DFT results

3C-SiC (F-43m), Fe on Si's site, 3C polytype, charge -1, spin 5/2, about Td symmetry, nucleus: Fe with 4 C at 2.00 to 2.01 Å, part of the defect and with the most spin
functional: HSE06
remark: transition-metal guests' couplings missed their lab check; the orbital term is left out, and may be large
⁵⁷Fe hyperfine principal value of smallest magnitude: -10.6 MHz
principal component of the ⁵⁷Fe hyperfine tensor (second largest in magnitude): -10.6 MHz
principal ⁵⁷Fe hyperfine coupling constant of largest magnitude: -10.6 MHz
core polarisation contribution to the ⁵⁷Fe Fermi contact coupling: -25.0 MHz